Simulation summary

crystal, space group, case, functional, median mean free path of heat carriers [nm], median phonon group velocity (heat-carrying modes) [km/s], median heat-carrier lifetime [ps]
MnCa₂SbO₆, "P2₁/m, monoclinic", at T = 600 K, r²SCAN+U, 12, 3.7, 2.6